We ran G0W0 with spin-orbit coupling on CdMg4Te5 in #82 and found that its computed band gap is 3.4 eV.